DFT results

1. Sc4Ru7As6 [Im-3m], (100) surface: RPBE O adsorption energy (RPBE) -2.04 eV